Computed values

At the HSEsol level, LaIr3Zn2 [P6/mmm] shows a computed band gap of 0.00 eV.
According to DFT-LDA, Al2 Nb1 Ru3 [Cmmm] has a computed band gap of 0.00 eV.